DFT results

Within DFT (r2SCAN), a substrate-free layer, 1.22 nm thick, parallel to the (101) plane of Al3Zr (I4/mmm) (D023 structure, 25 atomic layers, both faces Al-terminated and cut 0.49 Å above the next Al layer) is found to have a relaxed interlayer distance between layers 1 and 2 from the top of 0.577 Å, a relaxed interlayer distance between layers 2 and 3 from the top of 0.486 Å and a relaxed interlayer distance between layers 3 and 4 from the top of 0.333 Å. Within r2SCAN on PBEsol geometries, zirconium atoms randomly occupying scandium lattice sites in Al3Sc (Pm-3m) (2.9 per 100 lattice sites, or 12% of the Sc sites) is found to have a density of states at the Fermi level of 0.29 states/(eV atom). Within hybrid DFT (HSE06), Ga-site Li (Li_Ga) in cubic GaP (charge -1, spin 1/2, about C3v symmetry, nucleus: Ga with 4 P at 2.36 to 2.37 Å, 4.39 Å from the atom with the most spin, mean of 3 alike) is found to have a ∫(ρ↑ − ρ↓) dV over the atom's Voronoi cell of -0.002 electrons, a s contribution to the site's PAW-sphere spin magnetisation of -0.001 electrons, a p-projected spin magnetization within the atom's PAW sphere of -0.002 electrons and a d-orbital spin population in the atom's PAW sphere of 0.002 electrons. antipolar orthorhombic (Pbca) Hf0.5Zr0.5O2 with Y on 3.12% of the cation sites and H on 1.56% of the anion sites (stress-free, one quasi-random Zr16Hf15YO63H cell) was studied in r2SCAN+rVV10 (remark: not checked against measurements), where its energy difference from the polar Pca2_1 phase, E − E(Pca2_1) equals -13.7 meV per formula unit. The complex formed by O-site N and Zn-site Ag (N_O–Ag_Zn) in B4 ZnO (charge -1, spin 1/2, about C3v symmetry) was studied in PBEsol on HSE06 geometries, where its total spin population on the Ag atoms equals 0.26 electrons, its total spin population on the N atoms equals 0.46 electrons, its total spin population on the O atoms equals 0.20 electrons and its total spin population on the Zn atoms equals 0.08 electrons. an isolated slab with 8 metal-atom layers built from bulk P21/c Hf0.5Zr0.5O2 in the (011) orientation (Hf and Zr in alternate planes, with 3 NH3 taken up on each face per 38 Å² cell) was studied in one-shot HSE06 on r2SCAN+rVV10 orbitals and geometries (remark: this method missed its lab check; sensitive to the arrangement of H; the k-mesh can miss a band edge), where its IE from the bulk valence band edge (higher-E_vac face) equals 5.18 eV and its bulk-referenced ionization potential on the side with the lower vacuum level equals 5.12 eV. An O atom (bonded to 1 In and 1 Ga at 1.81 to 2.04 Å) in a-InGaZnO (In:Ga:Zn = 3:1:1) (defect-free, quenched sample 8) was studied in DFT (r2SCAN) (remark: such values missed their lab check; a learned potential made the glass), where its electric quadrupole coupling constant C_Q of the O-17 nucleus equals 5.10 MHz and its asymmetry parameter of the nuclear quadrupole interaction equals 0.32. Within rev-vdW-DF2, the band of the bend of GeH bonded to Ge and two Si (mixed with the bend of GeH bonded to two Ge and Si; 4 modes per cell) on H/Si0.5Ge0.5(100)-(2×1) with two H per dimer (one on each atom) (1.2 nm² cell) (remark: not checked against measurements; one random arrangement of the alloy) is found to have an IR intensity per cell with the field normal to the surface of 0.8 km/mol. Au₁ on 1.5% biaxially strained (tensile) monolayer WSe2 was studied in transition-state theory on PBEsol (remark: the same calculation in r2SCAN+rVV10 missed its lab check on barriers; the prefactor is assumed, and may be tenfold off; only a scale, as the barrier is under 3 kT), where its rate constant k_hop(250 °C) per path, easiest direction equals 1.1e+12 s⁻¹ and its rate constant k_hop(400 °C) per path, easiest direction equals 2.4e+12 s⁻¹. Within DFT (r2SCAN), Se-substituted AlP (F-43m, 3.12% Se occupancy on the P site, 7.6×10²⁰ cm⁻³) (periodic array of neutral dopants, at the undoped r2SCAN lattice, no spin-orbit coupling) (remark: not checked against measurements) is found to have an electron Fermi energy (EF − Ec) with the donors replaced by host atoms and their electrons compensated by jellium of 0.353 eV. Within DFT (r2SCAN), an O atom (bonded to 3 In at 2.03 to 2.14 Å) in amorphous In-Ga-Zn oxide (In:Ga:Zn = 1:4:1) (defect-free, quenched sample 6) (remark: such values missed their lab check; a learned potential made the glass) is found to have an electric quadrupole coupling constant C_Q of the O-17 nucleus of 5.39 MHz and an asymmetry parameter of the nuclear quadrupole interaction of 0.36. Within hybrid DFT (HSE06), the complex formed by O-site N and In-site Hf (N_O–Hf_In) in c-In2O3 (in its lowest form at each charge) (remark: the pair may not be bound; the supercell may bias an open shell's anisotropy; its two charges lie on unlike sites or axes; not checked against measurements) is found to have a Fermi level above EV at which the stable charge state changes between +2 and +1, for a hydrostatic volume change of -1.5% of 1.391 eV, a Fermi level above EV at which the stable charge state changes between +2 and +1, for a hydrostatic volume change of +1.5% of 1.464 eV and a (+2/+1) charge transition level above the VBM at +1% strain under uniaxial stress along [110], most favorable defect orientation of 1.443 eV. Al(CH3)2* dissociation to Al(CH3)* and CH3* on Al–Rh-terminated RhAl(110) with an adlayer of 9.9 Al atoms nm⁻² (1.01 nm² cell) was studied in rev-vdW-DF2 (remark: this method puts whole depositions too far uphill), where its surface reaction energy ΔE, each adsorbate in its own cell equals -1.00 eV. Within DD-RSH-CAM, Li-site Re (Re_Li) in trigonal LiNbO3 (remark: spin-orbit coupling matters here, and is left out; less sure for a partly filled d or f shell; a charge may not be stable) is found to have a (+5/+4) thermodynamic transition level above the valence band edge of 2.84 eV, a (+5/+4) thermodynamic transition level below the conduction band edge of 3.35 eV, a (+4/+3) thermodynamic transition level above the valence band edge of 3.05 eV and a (+4/+3) thermodynamic transition level below the conduction band edge of 3.14 eV. Within hybrid DFT (HSE06), the complex formed by Zr-site Ta and Zr-site La (Ta_Zr–La_Zr) in monoclinic ZrO2 (charge +1, spin 1/2, about C1 symmetry, nucleus: Zr with 7 O at 2.03 to 2.27 Å, 2.27 Å from the atom with the most spin) (remark: not checked against measurements; a lower, rearranged state exists) is found to have a quadrupolar coupling constant of ⁹¹Zr of -22.8 MHz and a nuclear quadrupole coupling asymmetry η of 0.64. Within hybrid DFT (HSE06), Te on As's site next to interstitial H in zinc-blende AlAs (F-43m) (in its lowest form at each charge) (remark: not checked against measurements) is found to have a ΔEf (q = 0) at a hydrostatic volume change ΔV/V0 = -1.5% of 84 meV, a ΔEf (q = 0) at a hydrostatic volume change ΔV/V0 = +1.5% of -84 meV, a change in defect formation energy at -2% biaxial strain in the (001) plane, most favorable orientation, charge state 0 of 122 meV, a change in defect formation energy at +2% biaxial strain in the (001) plane, most favorable orientation, charge state 0 of -113 meV, a change in defect formation energy at -1% strain under uniaxial stress along [110] for charge state 0, most favorable orientation of 28 meV and a change in defect formation energy at +1% strain under uniaxial stress along [110] for charge state 0, most favorable orientation of -31 meV.